Calculated properties

1. Dy4Ni3Ge (Pmm2): r2SCAN+rVV10 volume 20.2 Å³ per atom
2. Ag8In8Te7Se8I (C2): HSEsol volume 30.3 Å³ per atom